[SOGGA] W2Pd3Pt3 [C222, No. 21]: DOS within ~0.4 eV of EF = 0.601 states/eV per atom, mixing energy relative to WPd3 and WPt3 in the I4/mmm structure = -19.13 meV per atom
[HSE06] Cu6Zn [R-3, No. 148], (10-11) face, 8.5-Å-thick slab: E_vac − EF = 4.11 eV
[r2SCAN+D3(BJ)] LaInF6 [Fm-3m, No. 225], neutral La interstitial, cell size N_atoms = 32 (remark: doubtful: the moment doesn't fit the electron count, so bands are partly filled on this k-mesh): net μ_spin per cell = 2.59 μ_B, maximum local spin moment = 0.147 μ_B
[HISS] MnGe [P6/mmm], (10-10) surface, 11.6 Å film: DOS within ~0.2 eV of EF = 0.320 states/eV per atom, spin polarization P close to the Fermi level = -4.15 %, maximum local spin moment = 4.025 μ_B
[PBEsol] La5InSc2O12 [P1, No. 1]: formation energy from the elements = -3.26 eV atom⁻¹
[HISS] TaCo2B4 [Immm, No. 71], (0 0 1) face, 12.4-Å-thick slab (remark: doubtful: it includes the strain energy of another functional's geometry): surface energy per unit area = 3.25 J m⁻²
[HSE06] galena (PbS) [Fm-3m], Ir substituting for Pb, 3.7% Ir (remark: doubtful: the step to a band edge, which was taken from another method's bands, may not hold here): calculated width of the largest electronic gap close to EF = 1.054 eV; vs experiment: undoped PbS (NaCl type, Fm-3m): band gap 0.42 eV (300 K, direct)
[MS-PBEl] Ag2Te3 [Immm, No. 71], (0 1 0) face, 8.7-Å-thick slab (remark: doubtful: it includes the strain energy of another functional's geometry): surface energy per unit area = 0.35 J m⁻²
[PBEsol] AlB2-type zirconium boride, Al dopant on a Zr site, 1 out of 8: ΔE_sub = 3.70 eV
[TM] CaCo2SiP [I4mm], neutral Si vacancy, 25-atom cell: DOS within ~0.4 eV of EF = 0.567 states/eV per atom
[PBEsol] NiPt3Ag5 [Imm2]: cell volume per atom = 15.4 Å³ per atom
[r2SCAN+D3(BJ)] Sn2ZnO3 [Pmn2_1, No. 31], two-dimensional structure, layer number N = 1: energy of cleavage = 0.16 J m⁻²
[r2SCAN] ScIn2AlN4 [P3m1, No. 156], neutral Al vacancy defect, cell size N_atoms = 32 (remark: doubtful): maximum local spin moment = 0.530 μ_B
[r2SCAN+SOC] YRhGe [Pnma, No. 62], (1 1 0) face, 3.6-Å-thick slab: calculated band-gap energy = 0.00 eV
[PET-OMat-S (machine-learned potential)] L12 TiPd3 [Pm-3m], Au substituting for Ti, 1 in 8: ΔE_sub = 1.74 eV
[BEEF-vdW] Cu2HgSiS4 [Pmn2_1, No. 31], Co dopant on a Hg site, 1 out of 4: net μ_spin per cell = 3 μ_B, maximum local spin moment = 2.226 μ_B
[PBEsol] Fe4Al3 [I4/mmm, No. 139], (0 0 1) face, 9.8-Å-thick slab: magnetic moment = 1.11 μ_B/atom
[r2SCAN] TaNbMoP3 [Cm, No. 8], neutral P vacancy defect (next to 3 Mo, 2 Nb and 1 Ta), 36-atom supercell, referenced to the pure elements: formation energy = 3.85 eV
[MACE-MPA-0 (machine-learned potential)] RuFeTe4 [P2/m, No. 10], I dopant on a Te site (3-fold site), 1 out of 16: ΔE_sub = 1.06 eV
[HSE06] Ga3AlP3Sb [R3m, No. 160]: calculated minimum direct energy gap = 0.500 eV
[r2SCAN] ScRhPtIn, (100) film, about 11 Å thick: DOS within ~0.2 eV of EF = 0.409 states/eV per atom
[HISS] GeSi2 [I4_1/amd, No. 141], (1 1 0) face, 5.5 Å film with H-terminated surfaces (remark: doubtful: the cells may differ in a second way, such as a distortion that only some of them made, so their differences needn't come from the stated change): electron affinity = 3.02 eV
[r2SCAN] Y2ScAg [P4/mmm], Cd substituting for Sc, 1 in 8: ΔE_sub = -0.71 eV
[PBEsol] ScSe (scandium monoselenide) [P-6m2, No. 187], (11-20) face, 9.0-Å-thick slab: DOS within ~0.2 eV of EF = 0.869 states/eV per atom